Q: What does PBE give for the (11-20) surface of KCaCO3F in P-6m2 (10.3 Å film)?
A: The electron affinity χ is 1.70 eV.